Simulation summary

## triniobium aluminide (Pm3̄n, #223), Al-on-Nb antisite defect
r2SCAN + defect scattering theory results
remark: not checked against measurements; the lattice has imaginary phonons in one or more functionals
dρ_0/dc (c → 0): 21.4 μΩ cm per at.%

## aluminum (Fm3̄m, #225), constant hydrostatic P = 8 GPa, tension ∥ [100], other σ_ij relaxed, σ and ε referenced to the state under P alone
DFT (PBEsol) results
remark: past the first instability in r2SCAN
true axial stress σ_t under 17.5% tensile strain: 14.8 GPa
true axial stress σ_t under 20% tensile strain: 16.2 GPa
true axial stress σ_t under 22.5% tensile strain: 17.5 GPa
true axial stress σ_t under 25% tensile strain: 18.6 GPa
true axial stress σ_t under 27.5% tensile strain: 19.5 GPa
true axial stress σ_t under 30% tensile strain: 20.1 GPa